DFT results

a-In–Ga–Zn–O with cation ratio In:Ga:Zn = 4:2:3, O atom (bonded to 3 In; 3.92 Å from the defect) at interstitial H (charge -1; as a hydroxyl; nearest metals Ga at 2.2 Å, Zn at 2.2 Å, Ga at 2.5 Å, Zn at 2.6 Å and In at 3.1 Å) / r²SCAN (remark: such values missed their lab check; a learned potential made the glass; metals trap two of the electrons, and in HSE06 such forms are almost never as stable as charge +1; includes a lasting rearrangement of the glass) / oxygen-17 quadrupolar coupling C_Q: 5.32 MHz / quadrupole asymmetry parameter η: 0.12
Cu(111) slab, initially bare, with F surface coverage of 6.1 atoms per square nanometre, 0.66 nm² slab cell / r²SCAN+rVV10 / mean atoms-in-molecules (AIM) charge on added F attached to 3 Cu in an fcc hollow: -0.70 e / mean bonded F–Cu interatomic distance for added fluorine occupying an fcc hollow and attached to 3 Cu: 2.050 Å
cation–anion codoped Pca2₁ HfO2 (Al on 6.25% of cation sites, F on 3.12% of anion sites), fully relaxed, single Hf30Al2O62F2 SQS / GGA-PBEsol (remark: not checked against measurements) / VRH bulk modulus: 201 GPa / polycrystalline shear modulus in the Hill approximation: 93 GPa
wurtzite GaN doped with 33.3% Y on the cation sites, (0001) thin film under -1% biaxial strain, one quasirandom Ga32Y16N48 supercell / LDA (remark: not checked against measurements) / open-circuit LA velocity along c, vL^D: 6.53 km s⁻¹
reaction MoH2Cp2* + O* → MoH2(Cp)* + cyclo[CH(O)CHCHCHCH]* on Mo(110) precovered with 11.4 O per nm², slab cell with a surface area of 1.75 nm² / rev-vdW-DF2 (remark: the layer has a lower arrangement that the search missed; the barrier may be far too high, as the path may not begin at the reactant's lowest pose; the barrier may be too low, as DFT didn't follow the whole path; DFT didn't follow the whole path) / r(Mo···C) of the scissile bond in the transition structure: 3.02 Å / C-O bond length in the transition state (forming bond): 1.47 Å / abs(ν_imag) at the TS, rigid slab: 147 cm-1 / transition-state net Bader charge of the adsorbate: -0.71 e / zero-point vibrational energy correction to the forward reaction barrier: 0.00 eV
aqueous-phase rupture of the Si–O linkage by the OH⁻ ion in hafnium silicate modeled as the cluster Si(OH)3-OHf(OH)3, microsolvated by 3 extra waters, 1 mol/L etchant, associative route / ωB97M-V/C-PCM//B3LYP-D4 (remark: this method missed its lab check; in ωB97M-V/SMD it lies below a neighboring minimum, so is no barrier from that side; includes the metal's uptake of water; the metal may hold too few waters; forms with a further bridge, which can be much lower, were left out) / TS2 free energy referenced to the free reactants (H-transfer step, T = 25 °C): -47.7 kJ mol⁻¹
H/Si(110) at a coverage of one H on every top-layer Si atom, etch step (*Si)(*SiH)SiF2 + HCl(g) → (*SiH)SiClF2 + *SiH (HCl breaking the Si-Si back bond; once the site has reacted with 1 HF), A_cell = 1.25 nm² / r²SCAN+rVV10 (remark: not checked against measurements) / adsorption energy of the pre-reaction complex (negative if exothermic): -0.24 eV / relative energy of the product (separated reactants = 0): -1.49 eV
gas-phase dissociative electron attachment e⁻ + MoCp(CO)2(NO) → Mo(CO)2(NO) + Cp⁻ / ωB97M-V//ωB97X-D3(BJ) (remark: not checked against measurements; the double hybrid and the other functionals disagree) / 0 K thermochemical limit for the reaction: 3.34 eV
amorphous SiO2 with 4.1 OH per nm², C atom (bonded to 2 H, N and C; C-N 1.46 Å, C-C 1.52 Å; one of 3 alike) of intact adsorbed Hf(NEtMe)4, coverage 0.69 per nm² / HSE06 ΔSCF on r²SCAN+rVV10 geometries (remark: its lab check passed, but had no case like this; one small patch, and a learned potential made the glass; the surface is metastable, as it has a lower form; at best metastable, as a reacted form is lower) / C 1s core-level binding energy (CLBE, from the surface's pre-adsorption vacuum level, aligned to one measured peak): 290.92 eV
bare TiN(100), MoF6 adsorbed on a full inhibitor layer of butanal (bound by butanal → C4H7O* + ½ H2; 5.6 per nm²), 1.78 nm² cell / rev-vdW-DF2//r²SCAN+rVV10 (remark: not checked against measurements; it binds more strongly between the inhibitors; the adsorbed precursor is ionized, so this holds only at about one per cell) / E_ads of the molecule (negative = bound): -1.09 eV
isolated slab with 6 metal-atom layers built from bulk P21/c HfO2 in the (001) orientation, NH groups replacing surface oxygen one for one, 2 per 26 Å² on each face / PBEsol on r²SCAN+rVV10 geometries (remark: not checked against measurements; sensitive to the arrangement of H) / magnitude of the vacuum-level step across the film: 0.00 eV
gaseous CrOCl, name: chlorooxochromium / binary-encounter-Bethe (BEB) theory on Hartree-Fock orbitals with an ωB97M-V threshold (remark: not checked against measurements; its ionization threshold is unsure; Hartree-Fock's electronic state may differ from DFT's) / peak electron-impact TICS: 7.41 Å² / electron energy at which the ionization cross section peaks: 84 eV
bare Cu(111) vs. a-SiO2 (4.1 OH/nm²), initial uptake of triethylaluminium after the inhibitor (dimethylamino)trimethylsilane (100 Pa; a layer with a one-molecule gap in each cell wherever it stays), precursor pressure of 10 Pa / transition-state theory on optB88-vdW//r²SCAN+rVV10 (no better than guessing on published processes) (remark: r2SCAN+rVV10 missed its lab check on sticking probabilities; first steps on ideal surfaces, not a film's selectivity; one patch of a glass that a learned potential made; the limits are for a further step that takes 1 s or no time; the slab has a lower form; this approach missed its lab check on selectivity; uptake on Cu(111) may be too high; uptake on SiO2 may be too high) / lower limit of the common logarithm of the Cu(111)-to-SiO2 uptake-rate ratio at 150 °C: -1.2 / lower limit of the common logarithm of the Cu(111)-to-SiO2 uptake-rate ratio at 250 °C: -0.8 / upper end of the range of log10(rate on Cu(111) / rate on SiO2) for uptake at 150 °C: 0.7 / upper end of the range of log10(rate on Cu(111) / rate on SiO2) for uptake at 250 °C: 1.7
silicon carbide (space group F-43m, no. 216), Pb_Si at the (110) APB, after a lateral shift from the ideal structure, charge state 0 / r²SCAN (remark: not checked against measurements; the reference site may not be converged) / ΔE_seg (site adjacent to the fault plane, nearest position, negative = segregation favored): -0.282 eV / E_seg at the most stable site near the fault, negative for binding: -0.336 eV
polar orthorhombic (Pca21) Hf0.5Zr0.5O2 with Ti on 6.25% of the cation sites, (001) film at -2% biaxial strain, one quasi-random Hf15Zr15Ti2O64 cell, uniform polarization reversal with oxygen crossing the cation planes, through Pbcm / HSE06 on r²SCAN+rVV10 geometries (remark: not checked against measurements) / energy barrier for polarization reversal: 140.5 meV per formula unit
Ba3Zr2O7 member of the Ruddlesden-Popper homologous series, stress-free, space group Cmcm, the ideal Ruddlesden-Popper cell's axes a ≤ b / GGA-PBEsol (remark: the same calculation in PBEsol on the r2SCAN+rVV10 structure missed its lab check; functionals give different space groups) / electronic dielectric constant along a: 4.67 / bb component of the electronic dielectric tensor: 4.67 / high-frequency relative permittivity parallel to the c axis: 4.73
NH3-facilitated splitting of the Si–N linkage of Si(NH2)2F-NHSiH3 (a molecular model of silicon nitride) by water in aqueous media, microsolvated by 3 extra waters, 1 mol/L etchant, associative route / ωB97M-V/C-PCM//B3LYP-D4 (remark: this method missed its lab check) / Gibbs energy change ΔG for forming the prereaction complex from the separated reactants at 25 °C: 37.2 kJ mol⁻¹ / first transition-state free energy with respect to infinitely separated reactants (silicon–oxygen bond formation and hydrogen transfer, 25 °C): 57.0 kJ mol⁻¹ / free-energy difference at 25 °C (first intermediate, an adduct, minus separated reactants): 30.4 kJ mol⁻¹ / Gibbs energy ΔG of the 2nd intermediate (addition complex) relative to the infinitely separated reactants at 25 °C: -14.7 kJ mol⁻¹ / ΔG(INT3, adduct) vs. separated reactants at 25 °C: 13.8 kJ mol⁻¹ / Gibbs free energy change at 25 °C from the separated reactants to transition state 4 (H-transfer step): 45.8 kJ mol⁻¹
the aqueous half-reaction [MoO2Cl2(OH)]²⁻ + H2O + H⁺ + e⁻ ⇌ [MoCl2(OH)4]²⁻ / r²SCAN-D4/SMD//B3LYP-D4 with no outer waters (remark: the same calculation in ωB97M-V/SMD missed its lab check; the method's mean absolute error on like measurements is 0.26 V) / standard electrode potential relative to the standard hydrogen electrode (SHE): -0.47 V
pristine Ru(0001), reaction AlMe3 → AlMe2* + Me* (AlMe3 = trimethylaluminium) at a full inhibitor layer of (dimethylamino)trimethylsilane (bound by SiMe3(NMe2) → SiC5H14N* + ½ H2; 1.9 per nm²), 1.57 nm² slab cell, gas phase at 10 Pa / transition-state theory on r²SCAN+rVV10 (remark: not checked against measurements; from a constrained structure, not a true saddle; other bonds change too; the inhibitors move aside, over an unknown barrier; the product can fall back, so it assumes a further step that takes 1 s; the top may be a constrained point on the way into the layer; with estimated vibrations) / log10(r_net / s⁻¹) per site at 150 °C, competing reactions neglected: 3.1 / log10(r_net / s⁻¹) per site at 250 °C, competing reactions neglected: 2.3 / log10(r_net / s⁻¹) per site at 350 °C, competing reactions neglected: 0.5
clean p(2×2)-reconstructed Ge(100) surface with asymmetric dimers, reaction SnCl4 → SnCl3* + Cl*, in-plane cell area 1.28 nm² / rev-vdW-DF2//r²SCAN+rVV10 (remark: not checked against measurements) / adsorbed-product state energy with respect to the isolated reactants: -2.42 eV
Mo/o-Hf0.5Zr0.5O2/Mo stack in short circuit ((001)-oriented Pca2_1 film, (110)-oriented metal), 8 cation planes thick, ordered alloy, bcc Mo strained to fit the film, abrupt single-domain model, polarization counted from cubic fluorite, with 1/6 O removed for each outermost cation at its top interface, polarized away from the top interface / TASK on r²SCAN+rVV10 geometries (remark: not checked against measurements) / electron barrier shift ΔΦe at the upper interface (nonstoichiometric minus stoichiometric): 0.06 eV
gas-phase reaction SeH(OtBu) → SeH + OtBu / PBE0-D3(BJ) / Se-L bond length in the reactant (L = leaving ligand, bound through O): 1.793 Å / Σ(Wiberg-Mayer bond orders) to the leaving ligand: 0.89 / relaxed bond force constant k_relaxed for the bond that dissociates: 339 N/m / Σq_Bader over the atoms of the leaving ligand, reactant state: -0.46 e / electronic dissociation energy with fragments kept at their geometries in the reactant: 237 kJ mol⁻¹
ruthenium aluminide (space group Pm-3m, no. 221), V_Ru–P complex, P coordination: 7 Ru + 4 Al, one Al shifted from Al site to Ru site, includes vacancy creation, reference states: gaseous P2 for P, pure element for removed Ru / r²SCAN (remark: not checked against measurements) / solution energy without ZPE correction: -1.17 eV / E_sol (with ZPE): -1.15 eV
SiHCl3 on p(2×2)-O/Ir(111), 0.25 ML O in fcc hollows, coverage 0.98 per nm², reacted: split into SiCl2 (on Ir and O), H (on O) and Cl (on Ir), 1 Si-H and 1 Si-Cl bonds opened / r²SCAN+rVV10 (remark: not checked against measurements; other products may be lower) / ΔE_ads, reactive, from the gas phase (exothermic < 0): -3.18 eV
amorphous Si3N4 with surface densities of 4.3 NH2 and 4.3 NH per nm², tetrakis(dimethylamido)titanium adsorbed on a full inhibitor layer of acetylacetone (enol) (bound by Hacac + NH2* → C5H7O2* + NH3; 3.4 per nm²), in-plane cell area 1.16 nm² / transition-state theory on rev-vdW-DF2//r²SCAN+rVV10 (remark: not checked against measurements; one patch of a glass that a learned potential made; the slab has a lower form; with estimated vibrations) / base-10 logarithm of the rate constant for desorption of the intact molecule in s⁻¹ at 150 °C: 12.3
ClF3 adsorption complex on OH-covered amorphous InGaZnO4, with 6.9 OH groups/nm², coverage 0.86 per nm², reacted: split into OF2Cl (with O from the surface, on In) and F (on In), 1 Cl-F bond opened / ωB97M-V//r²SCAN+rVV10 (remark: not checked against measurements; one small patch, and a learned potential made the glass; the surface is metastable, as it has a lower form; other products may be lower) / ΔE_ads, reactive, from the gas phase (exothermic < 0): -2.19 eV
(3NH2 + NH3)/AlN(0001) with one adsorbate on each top-layer Al, C atom (in C5HF6O2, which has no bond to the surface; bonded to O and 2 C; one of 2 alike) of reacted hexafluoroacetylacetone (enol) (split into C5HF6O2 (with no bond to the surface) and H (on N)), areal coverage of 1.00 per square nanometer / PBEsol ΔSCF on r²SCAN+rVV10 geometries (remark: its lab check passed, but had no case like this; the slab has an unscreened polarization field; the slab's own field lowers the top's lines by roughly 0.55 eV against the substrate's; other products may be lower) / C 1s core-level binding energy (CLBE, from the surface's pre-adsorption vacuum level, aligned to one measured peak): 290.85 eV
Mo(NH2)F2* → Mo(NH2)F* + F* on the Mo/N-terminated β-Mo2N(001) surface / harmonic transition-state theory on rev-vdW-DF2 (remark: this method missed its lab check on barriers) / log10 of the forward rate constant in s⁻¹ at 200 °C: 7.4 / log10 of the forward rate constant in s⁻¹ at 300 °C: 8.3 / log10 of the forward rate constant in s⁻¹ at 400 °C: 9.0 / log10 of the reverse rate coefficient in s⁻¹ per surface site at 300 °C, for unit coverages of the reacting species: 8.6
BaZrO3 perovskite, (110) film at -2% biaxial strain, space group Imma, pseudocubic axes a ≤ b / GGA-PBEsol (remark: not checked against measurements) / lattice parameter a: 4.169 Å / lattice constant b: 4.169 Å / c-axis length: 4.094 Å / cell volume per formula unit: 71.12 Å3 / mean interoctahedral B–X–B bond angle: 168.4 degrees / maximum deviation of the cell angles from 90°: 2.0 degrees
rhodium aluminide (space group Pm-3m, no. 221), free-standing [111] nanowire (d = 0.81 nm), wire stoichiometry Al10Rh10, 20 atoms in the 1D unit cell / r²SCAN (remark: this method missed its lab check on elements' work functions) / work function: 4.46 eV
substitutional N at one Se site next to a vacant Se site in the same Se plane of freestanding single-layer 2H-MoSe2 / rev-vdW-DF2 / equilibrium charge state at midgap: -1 e
carbon (space group Fd-3m, no. 227), silicon replacing carbon at the intrinsic stacking fault on the (111) plane, charge state 0, relative to its bulk site / PBEsol on rescaled r²SCAN geometries (VASP) (remark: not checked against measurements) / relative energy of the site with local hexagonal stacking at a distance of 0.3 Å from the middle of the fault: -0.394 eV / relative energy of the site with local hexagonal stacking at a distance of 1.8 Å from the middle of the fault: -0.186 eV